beta-silicon nitride, Al(Si), neutral, 1 unpaired electron by HSE06 (remark: its small supercell probably lowers the symmetry) -> Al–N distance to the 3 nearest N neighbors 1.81 Å, force constant k of the Al–N stretch (3 nearest N atoms) 14.4 eV/Å², distance between Al and its 4th closest N neighbour 1.90 Å, Al–N stretching force constant for the 4th nearest N atom 9.6 eV/Å²